Computed values

cubic Mg₃Ag in Pm3̄m, no. 221 by r2SCAN → formation energy per atom -0.08 eV/atom